Task: estimate the r2SCAN+rVV10 result for initially bare Ru(0001), after adsorbing 15.9 O per nm² (0.76 nm² cell) (remark: from a provisional projection).
Answer: mean ICOHP in the starting surface of the ruthenium–ruthenium back bonds that remain intact, surface Ru subsequently bonded to 3 added O -1.57 eV and post-modification mean ICOHP of surviving Ru-Ru back bonds at surface Ru bonded to 3 added O -1.19 eV

Q: What does HSE06 give for an adatom of O on free-standing monolayer MoS2 (2H) under 2% biaxial compression (remark: such sites, shapes and spins missed their lab check)?
A: The N_↑ − N_↓ (q = 0) is 0.0 Bohr magnetons, the dNN(O–S), q = 0 is 1.46 Å, the out-of-plane height of O above the monolayer's outer atomic plane in the 0 charge state is 1.37 Å, the Bader charge of O for the defect in charge state 0 is -1.25 e, the N_↑ − N_↓ (q = -1) is 1 Bohr magnetons and the dNN(O–S), q = -1 is 1.47 Å.